Computed values

transition-state theory on HSE06-D3(BJ)//r²SCAN+rVV10 gives H2 adsorbed on non-crystalline SiO₂ with 4.1 OH nm⁻², on which O-H* + WF₆ → O-WF₅* + HF has taken place (1.45 nm² cell, gas at 10 Pa) (remark: not checked against measurements; one patch of a glass that a learned potential made; the reference surface relaxed to a lower form; the slab has a lower form) a log10 of the equilibrium fractional coverage of the molecular (non-dissociated) precursor state at 250 °C, ignoring its reactions of -7.6.
transition-state theory on r²SCAN+rVV10 gives HfCl4 adsorbed on a full inhibitor layer of benzoic acid (bound by PhCOOH + NH2* → C7H5O2* + NH3; 4.3 per nm²) on a-Si₃N₄ with 4.3 NH₂/nm² and 4.3 NH/nm² (1.16 nm² cell, gas at 10 Pa) (remark: not checked against measurements; one patch of a glass that a learned potential made; the slab has a lower form; with estimated vibrations) a log10 of the equilibrium fractional coverage of the molecular (non-dissociated) precursor state at 250 °C, ignoring its reactions of -9.5.
transition-state theory on rev-vdW-DF2//r²SCAN+rVV10 predicts that (cyclopentadienyl)tris(dimethylamido)hafnium adsorbed on a full inhibitor layer of 1-hexyne (bound by BuCCH → C6H9* + ½ H2; 6.3 per nm²), less one molecule per cell, on clean Ru(0001) (1.57 nm² cell, gas at 10 Pa) (remark: not checked against measurements; with estimated vibrations) has a log10 of the equilibrium fractional coverage of the molecular (non-dissociated) precursor state at 250 °C, ignoring its reactions of -11.2.
transition-state theory on rev-vdW-DF2//r²SCAN+rVV10 predicts that MoOCl4 adsorbed on a full inhibitor layer of 3-hexyne (bound by hexyne → C6H9* + ½ H2; 3.4 per nm²), less one molecule per cell, on clean W(110) (1.48 nm² cell, gas at 10 Pa) (remark: not checked against measurements; with estimated vibrations) has a log10 of the equilibrium fractional coverage of the molecular (non-dissociated) precursor state at 400 °C, ignoring its reactions of 0.0.